{"compound": "TaWMo", "space_group": "Fmm2", "method": "r²SCAN+rVV10", "bulk elastic modulus [GPa]": 270}
{"compound": "cubic B3 Co10 Mn1", "space_group": "No. 225", "method": "r2SCAN", "heat of formation [eV/atom]": -0.1}
{"compound": "BaInIO6", "space_group": "P312", "method": "HSE06", "calculated band gap [eV]": 4.2}
{"compound": "tetragonal Mg5 S1 Te4", "space_group": "No. 119", "method": "DD-r²SCANH with spin-orbit coupling", "excess of the smallest direct bandgap over the fundamental bandgap at the DD-r2SCANH level [eV]": 0.00}
{"compound": "PdZr7O16", "space_group": "P1", "method": "r2SCAN", "G [GPa]": 81, "Young modulus [GPa]": 205}
{"compound": "monoclinic F32 Mg1 Ni3 Y8", "space_group": "No. 12", "method": "r²SCAN+U", "calculated band gap in the presence of spin-orbit coupling [eV]": 5.21}
{"compound": "(0001)-oriented hexagonal C3 Pb1 Ti4 surface", "space_group": "No. 194", "method": "r2SCAN", "work function φ [eV]": 4.7}
{"compound": "Zr4CuN2", "space_group": "Cmcm", "system": "(131) surface", "method": "r2SCAN", "surface formation energy [J m⁻²]": 2.0}